Calculated properties

lanthanum indium telluride (LaIn₃Te₆) (space group No. 130) / HSE06 / calculated E_gap 1.43 eV
Ca2AlNbO6 (space group R3) / HSE06 / calculated E_gap 5.43 eV
CrNb₄V₂SiO₂₀ (space group No. 81) / HSE06 / calculated E_gap 3.21 eV
Ba₄Cu₃O₆(SeO₃) (space group No. 160) / r²SCAN+U / calculated E_gap 0.92 eV
Mg₁₂Cd₅Zn₁₂GeSe₃₀ (space group No. 8) / HSEsol / calculated E_gap 1.51 eV
silver aluminum fluoride (Ag₂AlF₅) (space group No. 71) / HSE06 / calculated E_gap 3.52 eV
SnSbTe₂I (space group No. 150) / HSE06 / calculated E_gap 1.03 eV
mercury titanate (space group No. 148) / HSE06 / calculated E_gap 3.01 eV
Y₇Ir₁₆O₄₅(BO₃) (space group No. 157) / r2SCAN / calculated E_gap 0.00 eV
Lu₃Mg₂GaGe₂O₁₂ (space group No. 88) / HSE06 / calculated E_gap 4.98 eV
magnesium aluminum selenide (Mg₂Al₂Se₅) (space group No. 164) / HSE06 / calculated E_gap 2.14 eV
Sr₁₁CaGdBi₁₁Cu₁₂S₃₆ (space group No. 6) / HSE06 / calculated E_gap 2.25 eV
Li₈Sr₂Al₂Sb₂Se₅ (space group No. 166) / r2SCAN / calculated E_gap 1.27 eV
indium(III) nitride / HSE06 / calculated E_gap 0.71 eV; vs observed: band gap 0.68 eV (300 K, direct)
Y4Si2O7N2 (space group P21/c) / HSE06 / calculated E_gap 5.09 eV
Be2CdGe5As2Te2 (space group P-4m2) / G0W0 with spin-orbit coupling / calculated E_gap 0.74 eV
Ta₂FeAl₃ intermetallic (space group No. 194) / r2SCAN / calculated E_gap 0.00 eV
Hf₂SbN₂ (space group No. 70) / HSE06 / calculated E_gap 0.00 eV
thallium hafnium nitride (Tl₂Hf₄N₃) (space group No. 164) / r2SCAN / calculated E_gap 0.00 eV
Sb3AtI9Br5Cl18 (space group P1) / rev-vdW-DF2 / calculated E_gap 0.52 eV
Pb2HfO4 (space group P42/mbc) / HSE06 / calculated E_gap 3.24 eV
SmAgTe2 (space group P-421m) / HSE06 (remark: 4f levels left out) / calculated E_gap 1.45 eV
Ti₃(AsO₄)₄ (space group No. 203) / HSE06 / calculated E_gap 4.89 eV
mercury uranium oxide (HgUO₄) (space group No. 166) / r2SCAN / calculated E_gap 2.04 eV
SnWO4 (space group P21/c) / HSE06 / calculated E_gap 3.39 eV; vs observed: SnWO4 (β, cubic, P213): band gap 2.6 eV
thallium strontium zinc oxide (Tl₂Sr₁₂Zn₂₅O₃₉) (space group No. 1), nonmagnetic calculation / HSE06 / calculated E_gap 2.39 eV
Ag₂ZnBe₃Al₂Te₈ (space group No. 1) / HSE06 / calculated E_gap 2.55 eV
LiAc2NbO6 (space group P21/c) / G0W0 with spin-orbit coupling / calculated E_gap 5.53 eV
Ca7Zn8PdO16 (space group Pmn21) / r²SCANh / calculated E_gap 2.80 eV
Re4OsN (space group P-6m2) / r2SCAN / calculated E_gap 0.00 eV
Cu₂MgSiSe₃S (space group No. 8) / r²SCANh / calculated E_gap 2.18 eV
boron monoselenide (space group No. 166) / HSE06+D3 / calculated E_gap 2.43 eV